First-principles data

Crystal & Space group & System & Functional & Remark & Result \\
\hline
CCO* dissociation to C2* + O* on O/Mo(110) with an initial coverage of 10.7 O atoms/nm² & - & 1.12 nm² cell & optB88-vdW//rev-vdW-DF2 & the same calculation in rev-vdW-DF2 missed its lab check on clean surfaces' barriers; the layer has a lower arrangement that the search missed; the barrier may be too high, as the path starts above the reactants' lowest state; the layer rearranges into a higher form than its reference, and a lower one may exist & barrier height from the adsorbed reactant to the transition state 2.24 eV; ΔEa,app (covered − clean), with gas-phase reference states 1.93 eV \\
a 4-atom W cluster on bare TiC(100) & - & lowest form found, unreacted with the surface & DFT-PBEsol & the same calculation in r2SCAN+rVV10 missed its lab check; rests on an intact structure that is metastable against reacting with the surface & detachment energy of one atom to an isolated adatom 2.87 eV \\
monoclinic HfO2 & No. 14 & N substitutional on O, in its lowest form at each charge & hybrid DFT (HSE06) & not checked against measurements & relaxation volume (charge state +2, electron reservoir at the VBM) 3.2 Å3; relaxation volume (charge state +2, electron reservoir at the CBM) 3.4 Å3 \\
gaseous BiBr3 & - & name: bismuth tribromide & ωB97X-D3(BJ) & - & zero-point energy 0.059 eV \\
pair of neutral O and Cs atoms in vacuum & - & lowest electronic state found, relative to the separate atoms & scalar-relativistic MP2 & not checked against measurements & potential energy of interaction with the atoms 0.2 Å apart 7995.8 eV; potential energy of interaction with the atoms 0.25 Å apart 4926.0 eV; potential energy of interaction with the atoms 0.3 Å apart 3256.0 eV; potential energy of interaction with the atoms 0.35 Å apart 2272.0 eV; potential energy of interaction with the atoms 0.4 Å apart 1630.2 eV; potential energy of interaction with the atoms 0.45 Å apart 1183.4 eV \\
gaseous Ti(NEtMe) & - & name: (ethylmethylamido)titanium & binary-encounter-Bethe (BEB) theory on Hartree-Fock orbitals with an ωB97M-V threshold & not checked against measurements; Hartree-Fock's electronic state may differ from DFT's; a ground state's spin is unsure & Maxwellian electron-impact ionization rate coefficient at Te = 2 eV 2.3e-15 m³/s; Maxwellian electron-impact ionization rate coefficient at Te = 3 eV 9.4e-15 m³/s; Maxwellian electron-impact ionization rate coefficient at Te = 5 eV 3.6e-14 m³/s; Maxwellian electron-impact ionization rate coefficient at Te = 10 eV 1.3e-13 m³/s \\
3C-SiC & No. 216 & Si-site vacancy, 3C polytype, charge +1, spin 1/2, about C2v symmetry, nucleus: Si with 4 C at 1.85 to 1.90 Å, 1.85 Å from the atom with the most spin, mean of 6 alike & DD-PBE0 on HSE06 geometries & a lower, rearranged state exists; the state is in doubt; may be spin-contaminated & Voronoi spin population of the atom 0.009 electrons \\
Al-doped Si (Fd-3m, 2.3×10²⁰ cm⁻³, 0.463 at.% substitutional Al) & - & periodic array of neutral dopants, at the undoped r2SCAN lattice, no spin-orbit coupling & TASK on r2SCAN geometries & not checked against measurements & zone-folding-corrected Fermi velocity ratio vF(doped)/vF(undoped band) 0.97; band-unfolding weight on the Fermi surface 90 %; fraction of the band's weight on aluminum at the Fermi surface 1.7 %; percentage contribution of the replaced atom to the undoped band at the Fermi level 0.5 % \\
TiSi & No. 62 & interstitial P & DFT (r2SCAN) & not checked against measurements & formation energy above that of the most favorable P site, at the Ti-rich extreme where the formation energy of a native defect falls to zero 5.63 eV; formation energy above that of the most favorable P site, at the Si-rich extreme where the formation energy of a native defect falls to zero 2.15 eV; formation energy relative to the most stable P site, at the midpoint of the chemical potential range 3.88 eV \\
gas-phase ion-pair formation e⁻ + SiMe3(OtBu) → SiMe3⁺ + OtBu⁻ + e⁻ & - & - & r2SCAN-D4//ωB97X-D3(BJ) & not checked against measurements & thermochemical threshold at 0 K 9.32 eV \\
zinc blende ZnTe & - & Re substitutional on Zn & hybrid DFT (HSE06) & - & d_min(Re–Te), q = +1 2.58 Å; displacement of Re from the lattice site in charge state +1 0.05 Å; d_min(Re–Te), q = 0 2.71 Å; displacement of Re from the lattice site in charge state 0 0.03 Å; d_min(Re–Te), q = -1 2.64 Å; displacement of Re from the lattice site in charge state -1 0.02 Å \\
Si0.5Ge0.5(100)-(2×1) with the dangling bond of each dimer atom saturated by one Cl & - & reaction Cl* + Si2H6 → H* + SiH2(SiH3)Cl, 1.22 nm² cell & rev-vdW-DF2//r2SCAN+rVV10 & not checked against measurements; one random arrangement of the alloy & reaction energy to the adsorbed products, relative to the separated reactants -0.15 eV; overall energy change of reaction from isolated reactants to isolated products 0.00 eV; product desorption energy 0.15 eV \\
amorphous multicomponent oxide with In, Ga and Zn cations in a mole ratio of 1:3:2 & - & Ga atom (neighbours O at 1.83, 1.85, 1.86 and 1.92 Å; nearest metal Zn at 3.08 Å; 4.72 Å from the defect) at an O vacancy (charge +1; the missing O was bonded to 2 In and 1 Ga; nearest metals In at 1.6 Å, In at 2.3 Å, Ga at 2.8 Å, Zn at 3.3 Å and Ga at 3.4 Å) & LAK on r2SCAN geometries & a learned potential made the glass; this form is never the stable one in HSE06 & s-orbital spin population in the atom's PAW sphere 0.002 electrons; p spin population ρp inside the atom's PAW sphere 0.002 electrons; d-orbital spin population in the atom's PAW sphere 0.001 electrons \\
H/Si(110) (H-capped everywhere but the reacting site) & - & band of the bend of SiH bonded to three Si (mixed with the bend of SiH bonded to Ge and two Si; one mode per cell) at the reacting site before the step SiH2Cl2(g) → SiHCl2* + H* (at two bonded surface atoms (bare Ge and bare Ge)), 1.3 nm² cell & r2SCAN+rVV10 & not checked against measurements; this method's intensities are noisy on Si and Ge, and weak ones by twofold or more & infrared band strength per cell for out-of-plane polarisation 0.0 km/mol \\
amorphous InGaZnO4 (cooled at 270 K/ps) & - & O atom (bonded to 2 In and 1 Zn; 3.81 Å from the defect) at interstitial H (charge +1; as a hydroxyl; nearest metals In at 2.4 Å, In at 2.6 Å, Zn at 2.8 Å, Zn at 2.8 Å and Ga at 2.8 Å) & LAK on r2SCAN geometries & such values missed their lab check; a learned potential made the glass & C_Q (e²qQ/h) of ¹⁷O 5.25 MHz \\
one palladium atom on an unsupported 1T-phase TiS2 monolayer with one sulfur vacancy on the upper side & - & - & r2SCAN+rVV10 & this method missed its lab check & binding energy at the most stable site, relative to the free atom (positive = bound) 3.54 eV; transition-state energy relative to the isolated atom, for passage through the sheet -2.43 eV; E_f at the lowest-energy site (μ_Pd = bulk Pd) 0.90 eV; transition-state energy for passing through the sheet, relative to bulk Pd 2.01 eV; energy of the most strongly bound site measured from the adatom state on the pristine sheet 0.15 eV; ΔETS for passing through the sheet (ref. adatom on pristine sheet) 1.26 eV \\
pair of neutral Y and Ru atoms in vacuum & - & lowest electronic state found, classical scattering by the repulsive part of the potential, Y striking Ru at rest, by laboratory energy & scalar-relativistic r2SCAN & not checked against measurements & nuclear stopping cross-section Sn(E) at E = 188 eV 414 eV Å²; nuclear stopping cross-section Sn(E) at E = 564 eV 837 eV Å²; nuclear stopping cross-section Sn(E) at E = 1880 eV 1610 eV Å²; nuclear stopping cross-section Sn(E) at E = 5639 eV 2530 eV Å² \\
monoclinic Ga2O3 & - & Cu substitutional on Ga, charge 0, spin 1, on the Ga site with 6 O at a mean 2.00 Å, about Cs symmetry, nucleus: Ga with 6 O at 1.94 to 2.08 Å, 3.07 Å from the atom with the most spin, mean of 2 alike & PBEsol on HSE06 geometries & the isotropic part lacks core polarization & isotropic hf interaction constant a of ⁶⁹Ga -14.1 MHz; anisotropic part (A∥ − a_iso)/2 of the ⁶⁹Ga hyperfine interaction 0.22 MHz \\
chlorine segregated at the Cu(111)∥Al-terminated wz-AlN(0001) coincidence interface & - & one solute atom per 0.72 nm², matched at 13:9 surface cells, rotated by 13.9°, AlN strained by -2.2% and -2.2% & DFT-PBEsol & the same calculation in r2SCAN missed its lab check; an idealized interface, with no sites tried inside the AlN; the conductor would break within itself first; includes a transfer of charge that parted faces wouldn't have & ΔW_sep per solute atom (Rice-Wang), solute on the AlN fracture surface, negative for embrittlement -3.56 eV \\
Zr-substituted perovskite CaTiO3 (2 Zr on Ti sites per 8 formula units) & - & one quasi-random cell, stress-free, space group P21, pseudocubic axes a ≤ b ≤ c & PBEsol on r2SCAN+rVV10 geometries & not checked against measurements; functionals give different space groups & ⟨Z*aa⟩ of Ti 6.57 e; bb component of the Born effective charge tensor averaged over Ti sites 6.40 e; average Born effective charge of Ti along the c axis 6.32 e; ⟨Z*aa⟩ of O -2.99 e; bb component of the Born effective charge tensor averaged over O sites -2.95 e; average Born effective charge of O along the c axis -2.87 e \\
amorphous carbon-doped silicon oxide (SiCOH) with a methyl/Si molar ratio of two thirds (represented by Si27C18O45H54) & - & one Cl2 molecule, at one cell's bottleneck, centred 1.81 Å from the nearest atom of the undisturbed glass, closest contact Cl to H 2.61 Å, at the transition state & r2SCAN+rVV10 & the glass is a bond-switching model; for the intact gas, which may also react with the glass; a lower path may be missing; the top is approximate, as no saddle converged & maximum guest harmonic frequency in the frozen-host approximation 560 cm⁻¹; 2nd highest harmonic vibrational wavenumber of the guest in the rigid glass 140 cm⁻¹; harmonic vibrational frequency of the guest's 3rd highest mode with the glass atoms frozen 130 cm⁻¹; rigid-host harmonic frequency ω of guest mode 4 (in descending order of frequency) 100 cm⁻¹; rigid-host harmonic frequency ω of guest mode 5 (in descending order of frequency) 50 cm⁻¹ \\
monoclinic (P21/c) Hf0.5Zr0.5O2 with Ga on 6.25% of the cation sites and compensating vacancies on 1.56% of the O sites & - & stress-free, one quasi-random Hf15Zr15Ga2O63 cell & DFT-PBEsol & - & direction-averaged clamped-strain static permittivity 19.3; smallest principal component of the clamped static dielectric tensor 16.2; median principal value of the static relative permittivity tensor, constant strain 20.0; largest principal static relative permittivity ε^S 21.6 \\
S substituting for Ti at the metastable form of the coincidence interface of C54 TiSi2(001) with N-terminated wurtzite AlN(000-1) & - & substituting for Ti 1.0 Å from the interface plane, one solute atom per 0.79 nm², matched at 4:9 surface cells, rotated by 0.1°, AlN strained by 2.5% and 1.9%, with a the shortest axis and c the longest & DFT (r2SCAN) & not checked against measurements; an idealized interface, with no sites tried inside the AlN; the clean interface may be only metastable; the solute relaxes over 1 Å off that site & segregation energy from substitutional solution in the TiSi2 bulk (negative when the solute is bound) -3.45 eV \\
germanium dangling bond with three silicon neighbors near the interface between SiO2 and relaxed Si0.75Ge0.25(001) & - & 0.5 Å into the Si0.75Ge0.25 from interface 2, total charge 0, reaction: Ge• + H2 → Ge-H + H & DFT (r2SCAN) & one path at one site in one model; a doubtful saddle; no saddle lies above both ends; the same calculation in HSE06 missed its lab check & ETS − EIS 1.43 eV \\
pair of neutral V and Kr atoms in vacuum & - & lowest electronic state found, spin-unrestricted & scalar-relativistic r2SCAN & - & expectation value of S² at a separation of 0.25 Å 0.75; expectation value of S² at a separation of 0.3 Å 3.75; expectation value of S² at a separation of 0.35 Å 0.81; expectation value of S² at a separation of 0.4 Å 0.76; expectation value of S² at a separation of 0.45 Å 0.77; expectation value of S² at a separation of 0.5 Å 0.77 \\
gas-phase ion-pair formation e⁻ + BCl3(NMe3) → BCl2(NMe3)⁺ + Cl⁻ + e⁻ & - & - & PBE0-D3(BJ)//ωB97X-D3(BJ) & not checked against measurements & thermochemical threshold at 0 K 6.56 eV \\
W & No. 229 & free-standing (110) slab, 0.67 nm thick,, 3 atomic layers, with 7 N atoms/nm² adsorbed in an ordered layer on the top face, 300 K, current along [1-1-1] & PBEsol on rescaled r2SCAN geometries & not checked against measurements & width-normalized ballistic conductance at ΔEF = -0.2 eV 8.31 G₀/nm; width-normalized ballistic conductance at ΔEF = -0.1 eV 8.56 G₀/nm; width-normalized ballistic conductance at ΔEF = +0.1 eV 7.20 G₀/nm; width-normalized ballistic conductance at ΔEF = +0.2 eV 7.10 G₀/nm \\
HfSn2 & P6222 & r2SCAN structure & r2SCAN + Boltzmann transport with a constant mean free path & this method missed its lab check; the mean Hall coefficient's sign depends on the scattering that is assumed; the bands' parts of the mean Hall coefficient nearly cancel, so unequal scattering could change even its sign & ordinary low-field Hall coefficient RH for B ∥ a at 295 K (negative for electrons) 0.992 ×10⁻¹⁰ m³/C; ordinary weak-field Hall coefficient at 295 K with the field along the c axis (negative for electron-like carriers) 0.982 ×10⁻¹⁰ m³/C; 295 K ordinary Hall coeff. (low field, avg. over directions, − for electrons, + for holes) 0.989 ×10⁻¹⁰ m³/C \\
bare Cu(111) surface & - & reaction TaCl5 → TaCl4* + Cl* at a full inhibitor layer of aniline (bound by aniline → C6H6N* + ½ H2; 5.4 per nm²), less one molecule per cell,, 1.48 nm² cell & r2SCAN+rVV10 & not checked against measurements & reaction energy to the adsorbed products, relative to the separated reactants 1.22 eV \\
bare cubic TaN(100), distorted & - & surface Ta atom (bonded to 5 N, and to C of the adsorbate; 0.5 Å below the adsorbate-free surface's top heavy atom) beside reacted acetic acid (split into C2H3O (on Ta) and OH (on Ta)), coverage 0.65 per nm² & r2SCAN ΔSCF on r2SCAN+rVV10 geometries & its lab check passed, but had no case like this; the thin slab distorts; the surface is metastable, as it has a lower form; the slab is probably too thin, so it may be 0.4 eV off; other products may be lower & XPS chemical shift of Ta 4f7/2 from the substrate component -0.59 eV; initial-state Ta 4f7/2 chemical shift referenced to the substrate signal -0.72 eV; final-state (screening) contribution to the Ta 4f7/2 binding energy shift from the substrate line 0.13 eV \\
the gas-phase ion-pair formation e⁻ + MoBr(CO)2 → MoBr(CO)⁻ + CO⁺ + e⁻ & - & - & r2SCAN-D4//ωB97X-D3(BJ) & not checked against measurements; a ground state's spin is unsure & thermochemical threshold at 0 K 13.81 eV \\
amorphous In-Ga-Zn oxide (In:Ga:Zn = 1:1:4) & - & O atom (bonded to 1 In and 2 Ga; 2.89 Å from the defect) at an O vacancy (charge 0; the missing O was bonded to 1 In, 1 Ga and 1 Zn; nearest metals Ga at 1.4 Å, In at 1.8 Å, Zn at 2.5 Å, In at 3.5 Å and In at 3.5 Å) & LAK on r2SCAN geometries & such values missed their lab check; a learned potential made the glass & C_Q (e²qQ/h) of ¹⁷O 3.76 MHz \\